Computed values

According to r²SCAN, a Zn atom (bonded to 5 O; to 4 O without the defect; 2.61 Å from the defect) at interstitial H (charge -1; as a hydroxyl; nearest metals In at 2.5 Å, In at 2.6 Å, Zn at 2.6 Å, Zn at 2.7 Å and In at 2.9 Å) in amorphous 5:1:6 indium-gallium-zinc oxide (remark: not checked against measurements; a learned potential made the glass; it may ionize in a larger cell; metals trap two of the electrons, and in HSE06 such forms are almost never as stable as charge +1; includes a lasting rearrangement of the glass; without the cell's charged background, about 0.2 eV higher per unit of positive charge; with the core hole its sign may differ) has an initial-state chemical shift of the Zn 1s binding energy from its mean in the defect-free film of -0.39 eV and an initial-state chemical shift of the Zn 1s XPS binding energy from the same atom's defect-free value of -0.31 eV.

According to HSE06 (relaxed in HSE06), an interstitial O2 molecule in amorphous In-Ga-Zn oxide (In:Ga:Zn = 3:2:1) (void-adjacent site where it sits as triplet O2 in charge state 0, neither O bonded to a metal) (remark: a learned potential made the glass; not checked against measurements, and a related check on crystals missed; one site in one model) has a (0/-2) defect level below the bottom of the conduction band of 0.55 eV, a (0/-1) defect level below the bottom of the conduction band of 0.66 eV and a (-1/-2) defect level below the bottom of the conduction band of 0.44 eV.

At the r2SCAN+rVV10 level, o-Hf0.5Zr0.5O2 (Pca2₁, polar) (biaxially strained (-1%) (111) film, single Hf16Zr16O64 SQS, coherent polarization reversal, O-crossing path through Pbcm (cation planes traversed)) shows a mean anion displacement between the two polarization states, relative to the cations of 0.673 Å and an average effective charge carried by an anion during switching of -2.03 e.

According to a collision-limit estimate on ωB97M-V//PBE0-D3(BJ), the gas-phase reaction WF6(PMe3) → WF6 + PMe3 (remark: not checked against measurements) has a log10 of an upper bound on the high-pressure rate constant in s⁻¹ at 200 °C of 11.0, a log10 of an upper bound on the high-pressure rate constant in s⁻¹ at 300 °C of 12.1 and a log10 of an upper bound on the high-pressure rate constant in s⁻¹ at 400 °C of 12.9.

According to r²SCAN, nonpolar layered hexagonal Al0.75Sc0.25N with its layers held flat and beryllium substituting for 4.17% of the cations and oxygen for 4.17% of the anions (stress-free, Al34Sc12Be2N46O2 SQS supercell, one configuration) (remark: not checked against measurements) has an energy difference from the wurtzite phase, E − E_wurtzite of 132.8 meV per formula unit.

According to ωB97M-V//ωB97X-D3(BJ), the gas-phase dissociation LaF⁻ → La⁻ + F (remark: not checked against measurements; an atom's spin-orbit lowering may be too small) has a 0 K dissociation energy of 7.08 eV.

According to HSE06 ΔSCF on r2SCAN geometries, an O atom (neighbours Ga at 1.84 Å (which has 4 O), Ga at 1.86 Å (5 O), In at 2.40 Å (6 O); 2.36 Å from the defect) at interstitial H (charge -1; as H on metal; nearest metals Ga at 1.5 Å, Ga at 2.2 Å, Ga at 2.8 Å, Ga at 3.1 Å and Ga at 3.7 Å) in amorphous In-Ga-O with In:Ga = 1:2 (remark: not checked against measurements; a learned potential made the glass; usually not the lowest form at this charge; includes a lasting rearrangement of the glass; without the cell's charged background, about 0.2 eV higher per unit of positive charge) has an O 1s core-level binding energy shift relative to the O average in the defect-free film of -0.49 eV.

According to ωB97M-V//ωB97X-D3(BJ), loss of Br⁻ from gaseous SiFBr3⁻ to give SiFBr2 (remark: not checked against measurements) has a 0 K dissociation energy of 1.75 eV.

At the transition-state theory on ωB97M(2)//PBE0-D3(BJ) level, the gas-phase reaction BiH2(NCO) → BiH + HNCO (remark: not checked against measurements; the products need a change of spin) shows a log10(k∞/s⁻¹) at 200 °C of -4.3, a log10(k∞/s⁻¹) at 300 °C of -1.2 and a log10(k∞/s⁻¹) at 400 °C of 1.0.

According to r2SCAN-D4/SMD//B3LYP-D4 with no outer waters, the aqueous equilibrium [MoO3(C2H3O2)]⁻ + C2H4O2 ⇌ [MoO3(C2H3O2)(C2H4O2)]⁻ (ligand, in any protonation state: acetate) (remark: not checked against measurements, and ωB97M-V/SMD's mean absolute error on binding constants is 8.1 log units) has a logarithmic equilibrium constant log K at 25 °C of 0.7.

At the ωB97X-D3(BJ) level, gaseous SiFClBr⁺ (singlet, cation of: bromochlorofluorosilyl radical) shows a Si Hirshfeld charge of 0.72 e, a F Hirshfeld charge of -0.09 e, a Cl Hirshfeld charge of 0.14 e and a Br Hirshfeld charge of 0.23 e.

At the ωB97M-V//ωB97X-D3(BJ) level, the electron-impact fragmentation of Rh(CO)3(NO) gas into the anion Rh(CO)2(NO)⁻ and the cation CO⁺ (remark: not checked against measurements; the double hybrid and the other functionals disagree) shows an Eth (thermochemical, 0 K) of 13.16 eV.

At the ωB97X-D3(BJ) level, gaseous ZrCl3(OMe) (name: trichloro(methoxo)zirconium) shows a Zr Hirshfeld charge of 0.70 e, a Hirshfeld partial charge on each chlorine atom of -0.20 e and a Hirshfeld charge on the methoxy ligand of -0.11 e.

At the GGA-PBEsol level, ytterbium-doped wurtzite GaN (4.17% of cation sites) (zero stress, single Ga46Yb2N48 SQS, homogeneous polarization switching via the nonpolar h-BN-like phase) (remark: not checked against measurements) shows a barrier height for polarization switching of 431.8 meV per formula unit, an energy of the polarization-reversed state with respect to the starting state, for a fixed dopant arrangement of 0.0 meV per formula unit and a ½ΔP on switching, c-axis component of 131.2 μC/cm2.

At the GGA-PBEsol level, a single Cu adatom at an A-type step on Cu(111) with Ag in every other edge site (remark: the added element's arrangement is assumed) shows a step-foot site energy referenced to the terrace of -0.594 eV.

According to B3LYP-D4/C-PCM with 12 explicit outer waters, [La(OH)2(H2O)6]+ (solvent: water) (square antiprism, S = 0) has an average La–OH bond length of 2.486 Å, a mean bond length ⟨La–Ow⟩ of 2.698 Å, a mean count of donated hydrogen bonds to outer-sphere water of 11.5 and an average number of hydrogen bonds accepted from outer-sphere water molecules of 8.

At the PBEsol ΔSCF on r2SCAN+rVV10 geometries level, an O atom (bonded to C and Si; O-C 1.42 Å, O-Si 1.64 Å) of intact adsorbed Si(OEt)4 on HfO2 (amorphous, 6.7 surface OH per nm²) (surface concentration Γ = 0.84 nm⁻²) (remark: not checked against measurements; one small patch, and a learned potential made the glass; a bond of the surface opens) shows a binding-energy shift ΔEb of the O 1s photoelectron line from that of O bound to C and Si in gaseous tetraethyl orthosilicate (TEOS) of -0.83 eV.

According to ωB97X-D3(BJ), gaseous Hf(SH)3 (name: tris(sulfanyl)hafnium) has a shortest center-to-ligand Hf-S distance of 2.408 Å, a center-to-ligand d_max(Hf–S) of 2.423 Å, a narrowest S–Hf–S angle of 118 ° and a largest sulfur–hafnium–sulfur bond angle of 121 °.

At the r²SCAN level, Hf_Si-C_Si in beta-Si3N4 (charge +1, C1 symmetry, local vibrational mode: the 3rd highest of 3, in a phonon gap) (remark: may lie within the host's longitudinal optical band) shows a fraction of the mode's kinetic energy on one N atom 1.35 Å from the defect C atom of 0.32, a fractional contribution of the defect's carbon atom to the kinetic energy of the mode of 0.14, a fraction of the mode's kinetic energy on one N atom 1.39 Å from the defect C atom of 0.12 and a fraction of the mode's kinetic energy on one N atom 1.38 Å from the defect C atom of 0.11.

According to r2SCAN+rVV10//rev-vdW-DF2, the decomposition of adsorbed Sc(cyclo[C(CH2)CHCHCHCH]) to an adsorbed scandium atom and adsorbed cyclo[C(CH2)CHCHCHCH] on the Al3Sc(111) surface terminated by both aluminum and scandium (remark: this method puts whole depositions too far uphill) has a surface reaction energy ΔE, each adsorbate in its own cell of 1.39 eV.

According to r2SCAN+rVV10, SiHCl3 on fluorinated wurtzite ZnO(10-10) with 11.9 F/nm² (not dissociated, surface concentration 0.75E14 cm-2) (remark: the surface is metastable, as it has a lower form; at best metastable, as a reacted form is lower in r2SCAN+rVV10) has a shortest nonbonded distance from Cl of the adsorbed species to Zn of the substrate surface of 3.19 Å, a largest Si-Cl bond length change upon adsorption of 0.019 Å and a largest Si-H bond length change upon adsorption of -0.003 Å.

At the r²SCAN level, TiN (Fm-3m) (hydrostatic tensile loading) (remark: run without spin, though a magnetic state lies lower at the highest stress) shows a min. phonon freq. (4% avg. linear strain, small-supercell q-points, excl. Γ acoustic modes, imaginary if < 0) of 1.73 THz.

At the r2SCAN with HSE06 band edges level, Fe on In's site in wurtzite InN (P63mc) (remark: an unsure finite-size correction; such peaks were too low in GaN; this method missed its lab check on levels) shows an Eem (radiative h⁺ capture, initial charge 0) of 0.33 eV.

At the RPBE//rev-vdW-DF2 level, the reaction cod* → cyclo[CH2CH2CHCHCH2CHCHCH]* + H* on Al/Ir-terminated IrAl(110) (cod: 1,5-cyclooctadiene) shows a barrier height from the adsorbed reactant to the transition state of 0.93 eV and a transition-state level on the energy profile, with the gas-phase reactant as zero of 0.80 eV.

According to r²SCAN, a Zn atom (bonded to 4 O; 2.54 Å from the defect) at an O vacancy holding two H (charge +2; as one H on metal and a hydroxyl; the missing O was bonded to 2 In and 2 Zn; nearest metals Zn at 1.8 Å, Zn at 2.3 Å, In at 2.5 Å, In at 2.6 Å and Zn at 2.8 Å) in amorphous In-Zn oxide (In:Zn = 1:3) (remark: such values missed their lab check; a learned potential made the glass) has a C_Q(⁶⁷Zn) of 23.5 MHz and a ηQ of 0.35.

At the r²SCAN level, an O atom (bonded to 1 In, 1 Ga and 1 Zn; 2.83 Å from the defect) at interstitial H (charge -1; as a hydroxyl; nearest metals Ga at 2.5 Å, Zn at 2.8 Å, In at 2.9 Å, Ga at 3.0 Å and Zn at 3.3 Å) in amorphous 1:1:2 indium-gallium-zinc oxide (remark: such values missed their lab check; a learned potential made the glass; metals trap two of the electrons, and in HSE06 such forms are almost never as stable as charge +1; includes a lasting rearrangement of the glass) shows a ¹⁷O quadrupolar coupling constant C_Q of 4.98 MHz and a ηQ of 0.71.

According to r²SCAN, O_N-Mg_Ga in GaN (lowest-energy configuration for each charge state) (remark: not checked against measurements) has a lowest eigenvalue of the elastic dipole tensor in charge state 0 (positive for lattice expansion) of 2.0 eV, a middle principal value of the elastic dipole tensor Pij at q = 0 (positive = expands the crystal) of 3.4 eV and a P1 in the 0 charge state (elastic dipole principal values ordered P1 ≥ P2 ≥ P3, positive for dilatation of the crystal) of 3.4 eV.

According to DFT-LDA, a stack of α-In2Se3-type Ga2Se3 (fourfold side down), α-In2Se3-type Ga2Se3 (fourfold side down) and α-In2Se3-type Ga2Se3 (fourfold side up) (bottom to top) in AbBcA BcCaB CbAaC stacking (sites lettered from the bottom, anions in capitals) (remark: not checked against measurements; rough, as the gap is nearly or fully closed) has an electrostatic potential jump from the vacuum below to the vacuum above of -851.1 mV and a 2D electric polarization along the upward surface normal of -7.536 pC/m.

At the HSE level, a H_Te center in alpha-GeTe (R3m) (remark: a further charge may be stable; a charge may not be stable; this method missed its lab check) shows a q_max (stable charge states) of 1 e and a lower end of the stable charge-state range of -1 e.

At the r²SCAN level, oxygen-vacancy–chlorine complex near the amorphous SiO2/amorphous InGaZnO4 interface (model no. 2) (at a depth of 2.3 Å in amorphous InGaZnO4 from interface 1) (remark: one site in one model; the defect moves or rebonds away from this site; an unsure charge correction; a lower structure may be missing; not checked against measurements) shows a Cl binding energy with EF at the valence band edge of a-InGaZnO4 (free-atom reference, positive = bound) of 0.42 eV, an energy released on binding a free Cl atom, with the Fermi level at mid-gap of amorphous InGaZnO4 of 1.17 eV and an Eb(Cl) at EF = EC of a-InGaZnO4 (vs. free Cl atom, Eb > 0 means bound) of 1.93 eV.

According to r2SCAN-D4//ωB97X-D3(BJ), gas-phase negative ion formation via e⁻ + BCl2I → BClI⁻ + Cl (remark: not checked against measurements) has an Eth (thermochemical, 0 K) of 3.42 eV.

According to rev-vdW-DF2, CH3CCH2* on Mo(110) (remark: some starts fell apart, so it may be short-lived) has a nearest-neighbour C_ads–Mo_surf distance of 2.21 Å, a nearest-neighbour H_ads–Mo_surf distance of 2.03 Å, a longest carbon-hydrogen bond length in the adsorbate of 1.16 Å and a r_max(C–C), adsorbate-internal bonds of 1.51 Å.